formula & functional & remark & E$_{segr}$ vs the same defect in bulk TaN (<0 = bound) [eV] \\
\hline
diffusion of the O interstitial or interstitialcy along the (10-11) twin boundary in WC-type TaN & GGA-PBEsol & not checked against measurements & -3.23 \\